r2SCAN meta-GGA gives Y5Sc5Sn6 (space group Amm2) a mean Bader basin volume V_Bader of Y of 21.0 Å^3, a mean Bader basin volume V_Bader of Sc of 14.1 Å^3 and a mean Bader basin volume V_Bader of Sn of 39.7 Å^3.
r²SCAN+rVV10 gives Ba2RhPt3Bi4 (space group #115) a reflectance at a wavelength of 450 nm of 39 %, a reflectance at a wavelength of 550 nm of 44 %, a reflectance at a wavelength of 633 nm of 47 % and a reflectance at a wavelength of 650 nm of 47 %.
r2SCAN meta-GGA predicts that HfTi2Zn3 (space group P-3m1) has a mean imaginary part of the interband dielectric function from 800 to 2500 nm of 33.
r2SCAN meta-GGA predicts that Ca6PtZn5 (space group Cmmm) has a wavelength of the dip in R(λ) of 540 nm and a reflectivity at the dip wavelength of 42 %.